DFT results

Crystal & Symmetry & System & Functional & Remark & Result \\
\hline
ferroelectric orthorhombic hafnium oxide & - & La$_\text{Hf}$-Zr$_\text{Hf}$, charge 0, spin 1/2, about C1 symmetry, nucleus: O with 1 O at 2.08 Å, 2 Hf at 2.09 to 2.10 Å and 1 La at 2.32 Å, with the most spin & DD-PBE0 on HSE06 geometries & a lower, rearranged state exists; the electron may be partly the host's own & isotropic ¹⁷O hyperfine coupling a -53.9 MHz; axial ¹⁷O hyperfine coupling b (A∥ = a + 2b) -85.8 MHz; quadrupole coupling eQVzz/h of ¹⁷O -8.82 MHz; net spin on the atom (in its Voronoi cell) 0.519 electrons \\
alpha-alumina & - & Mg$_\text{Al}$-Cu$_\text{i}$, charge -1, spin 1/2, about C3 symmetry, nucleus: O with 4 Al at 1.81 to 2.00 Å, 4.38 Å from the atom with the most spin, mean of 3 alike & DD-PBE0 on HSE06 geometries & this charge is never the stable one & isotropic ¹⁷O hyperfine coupling a -9.88 MHz; axial ¹⁷O hyperfine coupling b (A∥ = a + 2b) -0.63 MHz; net spin on the atom (in its Voronoi cell) 0.005 electrons \\
m-zirconia & - & Ti$_\text{Zr}$-V$_\text{O}$, charge +1, spin 1/2, on the O site with 3 Zr at a mean 2.09 Å, about C1 symmetry, nucleus: O with 1 Ti at 2.09 Å and 3 Zr at 2.16 to 2.30 Å, 2.09 Å from the atom with the most spin & HSE & - & isotropic ¹⁷O hyperfine coupling a 2.87 MHz; axial ¹⁷O hyperfine coupling b (A∥ = a + 2b) -1.39 MHz; quadrupole coupling eQVzz/h of ¹⁷O 1.14 MHz; field-gradient asymmetry η 0.79; net spin on the atom (in its Voronoi cell) 0.007 electrons; net p spin on the atom (in its PAW sphere) -0.005 electrons \\
periclase (magnesium oxide) & - & Ga$_\text{Mg}$-Ti$_\text{Mg}$, charge -1, spin 1, about C2v symmetry, nucleus: O with 4 Mg at 1.90 to 2.11 Å and 1 Ti at 2.16 Å, 2.16 Å from the atom with the most spin, mean of 2 alike & DD-PBE0 on HSE06 geometries & - & isotropic ¹⁷O hyperfine coupling a 0.34 MHz; axial ¹⁷O hyperfine coupling b (A∥ = a + 2b) -2.29 MHz; quadrupole coupling eQVzz/h of ¹⁷O 2.12 MHz; net spin on the atom (in its Voronoi cell) 0.043 electrons \\
α-quartz GeO2 & P3121 & Y on Ge's site next to a vacancy of O, charge 0, spin 1/2, about C1 symmetry, nucleus: O with 2 Ge at 1.75 to 1.77 Å, 1.77 Å from the atom with the most spin & DD-PBE0 on HSE06 geometries & this charge is never the stable one & isotropic ¹⁷O hyperfine coupling a -22.9 MHz; axial ¹⁷O hyperfine coupling b (A∥ = a + 2b) -15.5 MHz; quadrupole coupling eQVzz/h of ¹⁷O -6.49 MHz; net spin on the atom (in its Voronoi cell) 0.083 electrons \\
HfZrO$_{4}$ (HZO) & Pc, monoclinic & Mn$_\text{Hf}$ defect, polar orthorhombic phase, Hf and Zr in alternate (001) planes, charge 0, spin 3/2, about C1 symmetry, nucleus: O with 1 Mn at 1.85 Å and 2 Zr at 2.06 to 2.23 Å, 1.85 Å from the atom with the most spin & DD-PBE0 on HSE06 geometries & - & isotropic ¹⁷O hyperfine coupling a -1.02 MHz; axial ¹⁷O hyperfine coupling b (A∥ = a + 2b) 4.80 MHz; quadrupole coupling eQVzz/h of ¹⁷O -5.28 MHz; net spin on the atom (in its Voronoi cell) 0.001 electrons \\
monoclinic gallium oxide & - & Li$_\text{Ga}$-Zr$_\text{Ga}$, charge 0, spin 1/2, on the Ga site with 4 O at a mean 1.84 Å and the Ga site with 6 O at a mean 2.00 Å, about C1 symmetry, nucleus: O with 2 Ga at 1.89 to 2.00 Å and 1 Li at 1.94 Å, with the most spin & r2SCAN on HSE06 geometries & in a test radical the isotropic part was over 25% off the all-electron value & isotropic ¹⁷O hyperfine coupling a -103 MHz; axial ¹⁷O hyperfine coupling b (A∥ = a + 2b) -115 MHz \\